formula & case & theory & remark & mean energy of the lowest V d resonance in the majority spin channel of the conduction band relative to the VBM [eV] & lower edge of the lowest majority-spin V d band in the conduction band relative to the VBM [eV] & lowest majority-spin V d CB resonance, upper edge above Ev [eV] & occupancy f of the lowest V-d level in the CB (majority spin) [%] & share on V of the lowest majority-spin V d level in the conduction band [%] \\
\hline
3C-SiC (space group F-43m) doped with 1.5×10²¹ cm⁻³ V occupying 3.12% of the Si sites & ordered neutral dopants, r2SCAN lattice parameters of the pristine host, site symmetry -42m, spin-orbit coupling neglected & HSE06 on r2SCAN geometries & not checked against measurements; another form is close in energy, and other methods may prefer it & 3.05 & 2.90 & 3.24 & 0.0 & 54 \\